double perovskite MgLa2TiO6, external pressure of 9 GPa by vdW-DF2 -> computed band gap 3.26 eV